First-principles data

## dimerized Si(100) slab (2×1 reconstruction, one terminal H per dimer atom), band of the bend of BH bonded to B and Si (the higher in wavenumber of 2 such; one mode per cell) at the reacting site after the step Si-H* + B2H6 → Si-B2H5* + H2, 1.2 nm² per periodic cell
rev-vdW-DF2 results
remark: the product may have lower forms
ω_harm: 982 cm-1

## bare (-111) surface of monoclinic HfO2, C atom (bonded to 3 H and N; one of 6 alike) of intact adsorbed SiH(NMe2)3, 0.76 nm⁻² coverage
PBEsol ΔSCF on r2SCAN+rVV10 geometries results
remark: its lab check passed, but had no case like this
C 1s binding energy (referenced to the vacuum level of the adsorbate-free surface, calibrated to one measured line): 290.74 eV

## W(CO)6 on pristine cubic (bixbyite) Y2O3(111), 0.52 intact molecules per nm²
RPBE-D3//r2SCAN+rVV10 results
remark: not checked against measurements
E_ad (negative values indicate attraction to the surface): -1.31 eV

## amorphous In-Ga-Zn oxide (In:Ga:Zn = 2:3:1), O atom (neighbours Ga at 1.80 Å (which has 4 O), Ga at 1.85 Å (4 O), In at 2.28 Å (5 O); 3.38 Å from the defect) at an O vacancy (charge +2; the missing O was bonded to 1 In and 2 Ga; nearest metals Ga at 2.4 Å, In at 2.5 Å, Ga at 3.4 Å, In at 3.4 Å and Ga at 3.4 Å)
LAK on r2SCAN geometries results
remark: such values missed their lab check; a learned potential made the glass; includes a lasting rearrangement of the glass
C_Q (e²qQ/h) of ¹⁷O: 3.27 MHz
electric-field-gradient (EFG) asymmetry η: 0.10

## amorphous In-Ga-Zn-O (In:Ga:Zn = 3:1:1), O atom (bonded to 3 In; to 3 In and 1 Ga without the defect; 3.40 Å from the defect) at interstitial H (charge +1; as a hydroxyl; nearest metals In at 2.4 Å, Zn at 2.6 Å, In at 2.6 Å, In at 2.9 Å and Ga at 3.0 Å)
r²SCAN results
remark: such values missed their lab check; a learned potential made the glass
C_Q (e²qQ/h) of ¹⁷O: 4.08 MHz
electric-field-gradient (EFG) asymmetry η: 0.24

## Nb(CH3)3Cl2 adsorbed on a silicon-terminated NbSi2(10-12) slab precovered with 7.8 chlorine atoms per nm², slab cell with a surface area of 1.53 nm²
rev-vdW-DF2 results
remark: this method missed its lab check on clean surfaces; the surface itself rearranges; an adsorbed state may be short-lived; the layer has a lower arrangement that the search missed
adsorption energy, with more negative values meaning stronger binding: -0.47 eV

## SiO2/4H-SiC (polar faces), C atom (bonded to 3 Si at 1.78 to 1.79 Å; 1.9 Å from the defect's centre; 6.4 Å into the 4H-SiC from the interface at the Si face (0001) of 4H-SiC) at a Si vacancy (charge -2; 5.8 Å into the 4H-SiC from the interface at the Si face (0001) of 4H-SiC) in a stack
r2SCAN ΔSCF on HSE06 geometries results
remark: atoms' shifts narrowly missed their lab check; one small model of the interface
C 1s binding energy shift with respect to the same atom without the defect: -2.61 eV

## pristine W(110), ordered monolayer of the thiol C18H38S (R-SH → RS* + ½ H2, R = octadecyl), 3.54 × 10¹⁴ molecules/cm², 1 per cell
BEEF-vdW on rev-vdW-DF2 geometries results
remark: not checked against measurements
monolayer formation energy per molecule from the uncoated substrate and the vapor (negative values favorable): -3.28 eV
Φ_bare: 5.06 eV

## AlN, Cr_Al, charge 0, spin 3/2, about Cs symmetry, nucleus: Al with 4 N at 1.88 to 1.90 Å, 3.13 Å from the atom with the most spin, mean of 2 alike
DD-PBE0 on HSE06 geometries results
remark: the isotropic part lacks core polarization
a_iso(²⁷Al): 8.89 MHz
²⁷Al dipolar hyperfine coupling b (A_∥ = a_iso + 2b): 0.80 MHz

## α-cristobalite SiO2(101) surface with 4.9 single silanol groups per nm², C atom (in C4H10BO2; bonded to 2 H, O and C; one of 2 alike) of the adsorbed product of the step O-H* + B(OEt)3 → O-B(OEt)2* + EtOH, 0.61 nm⁻² coverage
r2SCAN ΔSCF on r2SCAN+rVV10 geometries results
remark: not checked against measurements; the product may have lower forms
core-level C 1s binding-energy shift (relative to C bonded to 2 H, O and C in gaseous B(OEt)3): -0.09 eV
initial-state part of the C 1s shift (relative to C bonded to 2 H, O and C in gaseous B(OEt)3): 0.54 eV
final-state (screening) part of the C 1s shift (relative to C bonded to 2 H, O and C in gaseous B(OEt)3): -0.63 eV

## amorphous Ga-Zn oxide (Ga:Zn = 2:1), Zn atom (bonded to 5 O; to 4 O without the defect; 3.20 Å from the defect) at interstitial H (charge -1; as H on metal; nearest metals Ga at 1.6 Å, Ga at 2.7 Å, Zn at 2.8 Å, Zn at 3.0 Å and Ga at 3.0 Å)
r²SCAN results
remark: not checked against measurements; a learned potential made the glass; usually not the lowest form at this charge; includes a lasting rearrangement of the glass; without the cell's charged background, about 0.2 eV higher per unit of positive charge; with the core hole its sign may differ
initial-state chemical shift of the Zn 1s binding energy from its mean in the defect-free film: -0.59 eV
change in the atom's initial-state Zn 1s binding energy on introducing the defect: -0.84 eV

## Al(CH3)3(ads) → Al(CH3)2(ads) + CH3(ads) on Rh(211) at an acac precoverage of 1.7 nm⁻², 1.78 nm² cell, acac: acetylacetonate
harmonic transition-state theory on optB88-vdW//rev-vdW-DF2 results
remark: the same calculation in rev-vdW-DF2 missed its lab check on clean surfaces' barriers; any barrier to entering the layer is left out; only an estimate, as no saddle converged; may be too fast, as any rise to the separated fragments isn't counted
decadic logarithm of the reactive sticking coefficient at 300 °C in the absence of blocking by the layer: 0.0

## the gas-phase protolysis ZrCl4 + (CH3)2NNH2 → Zr(CH3N(CH3)NH)Cl3 + HCl
transition-state theory with Eckart tunneling on ωB97M-V//ωB97X-D3(BJ) results
remark: this method missed its lab check on rates
common logarithm of the limiting high-pressure reaction probability per collision at 100 °C: -6.7
common logarithm of the limiting high-pressure reaction probability per collision at 200 °C: -6.5
common logarithm of the limiting high-pressure reaction probability per collision at 300 °C: -6.3
common logarithm of the limiting high-pressure reaction probability per collision at 400 °C: -6.1

## amorphous Ga-Zn oxide (Ga:Zn = 1:5), Zn atom (neighbours O at 1.95, 1.98, 1.99 and 2.09 Å; nearest metal Zn at 2.81 Å; 2.42 Å from the defect) at interstitial H (charge +1; as a hydroxyl; nearest metals Zn at 2.4 Å, Zn at 2.5 Å, Zn at 2.5 Å, Zn at 2.6 Å and Zn at 2.6 Å)
r²SCAN results
remark: not checked against measurements; a learned potential made the glass; without the cell's charged background, about 0.2 eV higher per unit of positive charge; with the core hole its sign may differ
initial-state chemical shift of the Zn 1s binding energy from its mean in the defect-free film: 0.46 eV
change in the atom's initial-state Zn 1s binding energy on introducing the defect: 0.50 eV

## Pd2Si (P-62m), Li_Si, lowest-energy inequivalent site
optB86b-vdW on r2SCAN geometries results
remark: not checked against measurements
dissolution energy of Li with elemental bulk Li and Si as reference states: 0.77 eV

## alpha-Al2O3, F_O-H_i pair, spin magnetic moments of 0 and 1 μB in charge states +2 and +1, respectively, metastable in charge state +2
DD-r2SCAN results
remark: one charge is never the lowest (negative U); the pair isn't bound at some charges; one vibration describes it poorly; from an extrapolated curve; such barriers missed their lab check, and real ones can be far lower
E_b,n (classical, CC diagram, q = +2 before capture): 0.14 eV
non-radiative electron-capture barrier by Marcus theory, starting from charge state +2: 0.09 eV

## gas-phase silylation Co(Me-amd)2 + Si2H6 → Co(Me-amd)(SiH3) + SiH3N(C(CH3)(NCH3))(CH3), Me-amd: N,N'-dimethylacetamidinate
ωB97X-D3(BJ) results
reaction entropy change ΔS at 298 K and a pressure of 1 bar: 34.9 J/(mol K)
change in zero-point energy on reaction: 4.8 kJ mol⁻¹

## clean RuO2(110), ordered monolayer of the alcohol C4H10O (R-OH → RO* + H*, R = butyl, H* on a surface anion)
optB88-vdW on rev-vdW-DF2 geometries results
remark: this kind of calculation missed its lab check; r2SCAN+rVV10's magnetism here may be an artefact; at one density or more, protons moved, so the layer isn't quite the equation's product; at one density or more, without spin, though the layer may be magnetic
energetically most favorable coverage on a per-molecule basis (out of 2.55, 3.4 and 5.1): 2.55 molecules/nm²

## O interstitial (O_i) near the interface, m-ZrO2(001) on a-SiO2, 3.6 Å into the monoclinic ZrO2 from interface 1, bonded to 1 O + 3 Zr at charge +2, bonded to 3 Zr at charge -2
HSE results
remark: one site in one model; its depth differs with its charge
total spin magnetic moment (q = +1): 1 μ_B
shortest bond distance from the O atom, to a neighboring O, charge state +1: 1.334 Å
intrinsic atomic orbital charge, O atom, q = +1: -0.14 e
highest Hirshfeld atomic spin density, on O, q = +1: 0.53 μ_B

## third transition state in the aqueous cleavage of the Zn-O bond of Zn(OH)(H2O)2-OGa(OH)2(H2O) (a cluster model of an oxide of In, Ga, Zn or Sn, such as IGZO or ITO) by oxalic acid, 3 further explicit waters, etchant at 1 mol/L, a path on which the metal first binds the new group; at this point: Zn-O breaks
ωB97M-V/SMD//B3LYP-D4 results
IAO-derived charge of the zinc center: 1.57 e
IAO charge q(O) of the leaving atom: -0.91 e

## gaseous Ni(C7H18P2)2 (C7H18P2 has SMILES CP(C)CCCP(C)C), from the crystal with space group C2/c, 2 formula units per primitive cell
rev-vdW-DF2 results
net dipole moment: 0.17 D
mean Ni-P bond length: 2.134 Å

## In(NH2)2(NH3)-NHIn(NH2)2(NH3) cluster model of InN at the intermediate of its aqueous In-N bond cleavage by HF with H3O⁺, 3 further explicit waters, etchant at 1 mol/L, its parts already together, a path on which the metal first binds the new group; at this point: with the bond whole and a new group other than water on the metal
B3LYP-D4/C-PCM results
In–N(leaving group) distance: 2.211 Å

## the reaction Co(Me-amd)2* + H* → Co(Me-amd)* + HMe-amd* on Co(0001), HMe-amd: N,N'-dimethylacetamidine, Me-amd: N,N'-dimethylacetamidinate
rev-vdW-DF2 results
remark: this method puts whole depositions too far uphill
surface reaction energy ΔE, each adsorbate in its own cell: 0.54 eV

## amorphous In-Ga-Zn-O (In:Ga:Zn = 10:1:1), O atom (bonded to 3 In and 1 Zn; 2.96 Å from the defect) at an O vacancy (charge +2; the missing O was bonded to 2 In and 1 Zn; nearest metals Zn at 2.2 Å, In at 2.3 Å, In at 2.9 Å, Ga at 3.0 Å and In at 3.6 Å)
HSE06 on r2SCAN geometries results
remark: such values missed their lab check; a learned potential made the glass
C_Q (e²qQ/h) of ¹⁷O: -1.70 MHz

## initially bare β-Si3N4(10-10), then modified (2 N replaced by 3 O: 6.0 per nm²), recoil ejection of SiO3 from the surface, kick along the outward normal to the group SiO3 as a whole with ligands that it shared with its neighbours, which has 1 Si-O and 3 O-Si bonds to the surface and whose Si lies 2.42 Å below the highest atom, 1.32 nm² cell at 0 K
r2SCAN molecular dynamics results
remark: not checked against measurements; it probably has to squeeze past another atom; the threshold for a recoil of one of its atoms alone could be quite different
threshold recoil energy at which the Si leaves as SiO: 28.9 eV

## cubic diamond (C), Be_C-S_C pair, charge -1, spin 1/2, about Cs symmetry, nucleus: C with 3 C at 1.51 to 1.55 Å and 1 S at 1.70 Å, 1.7 Å from the atom with the most spin, mean of 2 alike
PBEsol on HSE06 geometries results
¹³C Fermi contact term a: 57.4 MHz
dipolar part of the ¹³C hyperfine interaction, (A∥ − A_iso)/2: 3.17 MHz
spin density integrated over the atom's Voronoi cell: 0.044 electrons

## transfer of one hydrogen atom from SiH2I2* to the surface, leaving SiHI2*, on Ni/Si-terminated NiSi(111) at an initial coverage of 7.8 Ni* per nm², slab cell with a surface area of 1.16 nm²
RPBE//rev-vdW-DF2 results
remark: the surface itself rearranges; an adsorbate has partly split; an adsorbed state may be short-lived; it may split as it lands; the path may rise further; only an estimate, as no saddle converged; further bonds break past the saddle; the top lies below the separated reactants or products
activation energy from the adsorbed reactant: 0.02 eV

## gas-phase dissociative electron attachment e⁻ + MgCp(NHtBu) → MgCp + NHtBu⁻
ωB97M-V//ωB97X-D3(BJ) results
remark: not checked against measurements
thermochemical onset at 0 K: 2.66 eV

## Al(CH3)3 adsorbed on Al-terminated θ-CuAl2(001) precovered with 3.8 (Cp) per nm², slab cell with a surface area of 1.83 nm²
optB88-vdW//rev-vdW-DF2 results
remark: the same calculation in rev-vdW-DF2 missed its lab check on clean surfaces; the surface itself rearranges; the search may have missed a lower arrangement of the layer
adsorption energy, with more negative values meaning stronger binding: -0.98 eV

## ordered Hf0.5Zr0.5O2 (Pc), Sc_Hf-Ti_Hf pair, polar orthorhombic phase, Hf and Zr in alternate (001) planes, charge -1, atom: Sc with 7 O at 2.05 to 2.34 Å, part of the defect
r2SCAN ΔSCF results
remark: such values missed their lab check, which had only other elements
Sc 2p XPS chemical shift vs. Sc on the Hf site (q = -1): 0.08 eV
Sc 2p initial-state CLS vs. Sc_Hf (q = -1): 0.10 eV
final-state screening term in ΔE_B(Sc 2p) relative to Sc_Hf(q = -1): -0.02 eV

## fluorine-terminated rutile SnO2(110), terminal F 4.7 nm⁻², bridging F 4.7 nm⁻², etch step *SnF2 + HCl(g) → *SnF2-Cl + H (on 1 O) (HCl splitting its H-Cl bond), initial-state d(Sn–O) = 2.02, 2.02, 2.03, 2.03 Å, d(Sn–F) = 2.08, 2.08 Å, 1.29 nm² surface cell
RPBE//r2SCAN+rVV10 results
remark: not checked against measurements; may be too low, as electrons may enter the slab's coarsely sampled conduction band; sensitive to the slab's thickness
initial-state adsorption energy E_ad (negative for binding): 0.06 eV

## Zn_Hf near the a-HfO2/a-InGaZnO4 interface, 0.5 Å from interface 2 in a-HfO2, coordinated by 8 O
HSE results
remark: one site in one model; this method missed its lab check
isotropic HFCC (17O) of the atom with the largest spin population, charge state -1: -71.0 MHz